a (10-11) grain boundary in Ru with C in hole 1, in a 2-fold cell
functional: r²SCAN (CP2K, on a learned potential's structure)
specific resistance: 0.5386 fΩ m²

S-doped Mo Σ17(530) grain boundary (dopants at both the spacious and the tight substitutional site)
functional: LDA (SIESTA, on a learned potential's structure, single-ζ)
specific resistance: 1.033 fΩ m²

Σ3(112) GB in pure Rh
functional: LDA (SIESTA, unrelaxed, basis: double-ζ polarised, mesh ang: 28, transmission mesh ang: 130)
specific resistance: 0.3635 fΩ m²

a Σ17(530) grain boundary in Cu with S for its tight atom
functional: LDA (CP2K, on a learned potential's structure, transmission mesh ang: 130)
specific resistance: 0.4829 fΩ m²

a Σ13(510) grain boundary in W with O in hole 1
functional: r²SCAN (our DFT code, on a learned potential's structure)
specific resistance: 1.527 fΩ m²

a Σ3(111) grain boundary in Mo with C in hole 1, in a 3-fold cell
functional: r²SCAN (CP2K, on a learned potential's structure)
specific resistance: 0.7688 fΩ m²

Σ19(116) W grain boundary with Si at interstitial site 2 and S at the loose substitutional site
functional: r²SCAN (our DFT code, on a learned potential's structure)
specific resistance: 1.543 fΩ m²

a Σ3(112) grain boundary in Ir with Si in hole 1
functional: LDA (SIESTA, on a learned potential's structure, single-ζ)
specific resistance: 0.5848 fΩ m²

Σ3(112) GB in W with S segregated to the large-volume substitutional site in a 4-fold supercell
functional: LDA (SIESTA, on a learned potential's structure, single-ζ, transmission mesh ang: 180)
specific resistance: 1.177 fΩ m²

Rh Σ27(115) GB with S and F interstitials at sites 1 and 2 respectively and another F substituting for Rh at the expanded site
functional: r²SCAN (CP2K, on a learned potential's structure)
specific resistance: 0.771 fΩ m²

Mo Σ5(210) grain boundary
functional: LDA (CP2K, on a learned potential's structure)
specific resistance: 0.8617 fΩ m²

a (10-12) grain boundary in Ru with S in hole 1 and O in hole 3
functional: LDA (SIESTA, on a learned potential's structure, single-ζ)
specific resistance: 0.8656 fΩ m²

a Σ13(510) grain boundary in Mo with O in hole 1 and C in hole 3
functional: r²SCAN (CP2K, on a learned potential's structure)
specific resistance: 1.123 fΩ m²

a Σ11(113) grain boundary in Cu with its tight atom taken out, in a 2-fold cell
functional: r²SCAN (our DFT code, on a learned potential's structure)
specific resistance: 0.2151 fΩ m²

Ru(101̄1) GB with O_i at site 1
functional: r²SCAN (our DFT code, on a learned potential's structure)
specific resistance: 0.8087 fΩ m²

W Σ3(112) grain boundary with P substituted at the loose site
functional: r²SCAN (CP2K, on a learned potential's structure)
specific resistance: 1.621 fΩ m²

Ru(202̄1) GB with S_i at site 3
functional: LDA (CP2K, unrelaxed, minimal basis)
specific resistance: 0.3936 fΩ m²

form II of the (314̄0) grain boundary in Ru
functional: LDA (CP2K, on a learned potential's structure)
specific resistance: 0.9531 fΩ m²

Σ9(221) boundary in rhodium with chlorine substituting for the host atoms at the large-volume site and the small-volume site
functional: LDA (CP2K, unrelaxed, basis: double-ζ polarised)
specific resistance: 0.6292 fΩ m²

W Σ3(112) GB + C_i (site 1, 2× cell)
functional: LDA (SIESTA, on a learned potential's structure, single-ζ)
specific resistance: 0.9803 fΩ m²

a Σ11(113) grain boundary in Cu with C in hole 1, in a 2-fold cell
functional: LDA (CP2K, unrelaxed, minimal basis)
specific resistance: 0.499 fΩ m²

Σ17(410) grain boundary in Ir (structure 2) with Cl at interstitial site 1 and substitutional Cl at the large-volume site
functional: LDA (SIESTA, on a learned potential's structure, single-ζ)
specific resistance: 0.8978 fΩ m²

P-doped Ir Σ3(112) grain boundary (interstitial site 1)
functional: LDA (SIESTA, on a learned potential's structure, basis: double-ζ polarised, transmission mesh ang: 130)
specific resistance: 0.6006 fΩ m²

a Σ5(210) grain boundary in Cu with C in hole 2 and S for its roomy atom
functional: LDA (SIESTA, on a learned potential's structure, single-ζ)
specific resistance: 0.8013 fΩ m²